Calculated properties

[HSE06 hybrid DFT] BaMgAsF [P4/nmm]: magnetic moment per atom = 0.00 μB/atom
[r2SCAN meta-GGA] Sr₃SCl₄ [No. 156]: magnetic moment per atom = 0.00 μB/atom